DFT results

compound, space group, case, measured, theory, remark, top optical phonon [cm⁻¹]
tetragonal aluminum phosphate, I-4, +2.4% axial strain along [110] at fixed cross-section, -, MACE-MPA-0 (machine-learned potential), without LO-TO splitting, 1092
rhombohedral ordered In0.5Al0.5P0.5As0.5, R3m, (0001) plane strained biaxially by -2%, -, PBEsol, without LO-TO splitting, 400
FeIr2NbO8, Imm2, -, -, MACE-MPA-0 (machine-learned potential), without LO-TO splitting, 706
cubic ruthenium monosilicide, Pm-3m, in the CoSi lattice, -, PET-OMat-S (machine-learned potential), without LO-TO splitting, 367
rhombohedral TlLuTe2, R-3m, -, -, PET-OMat-S (machine-learned potential), without LO-TO splitting, 131
Si5C3Ge2, I-4m2, -, -, PBE, without LO-TO splitting, 674
SnSi5C4Ge2, P3m1, -, -, PET-OMat-S (machine-learned potential), without LO-TO splitting, 797
hexagonal SnMoS4, P-6m2, "+2% equibiaxial strain in (0001), other strain components zero", -, LDA, without LO-TO splitting, 416
hexagonal ordered ScIn0.5Ga0.5O3, P-6m2, -, -, MACE-MPA-0 (machine-learned potential), without LO-TO splitting, 673
trigonal GeSi5, P3m1, under 4 GPa, -, GFN1-xTB (tight binding), without LO-TO splitting, 481
cubic lanthanum hexaboride, Pm-3m, under 7.5 GPa, "LaB6 (Pm-3m) at ambient pressure: highest zone-centre phonon 1262 cm⁻¹ (single crystal, A1g mode, highest of the Raman-active modes, Raman scattering)", PET-MAD-S 1.6 (machine-learned potential), without LO-TO splitting, 1145
MnRuPt4Al2, R-3m, -, -, PET-OMat-S (machine-learned potential), without LO-TO splitting, 293
orthorhombic ScNbSi2, Pmn21, (010) plane strained biaxially by +2.4%, -, PBEsol, without LO-TO splitting, 406
trigonal ordered Hg0.375Zn0.625Se, P3m1, -, -, Stillinger-Weber (force field), without LO-TO splitting, 326
cooperite (platinum(II) sulfide), -, -, -, PET-OMat-S (machine-learned potential), without LO-TO splitting, 450
cubic cesium cadmium chloride, Pm-3m, (001) plane strained biaxially by +3%, -, PBEsol, without LO-TO splitting, 259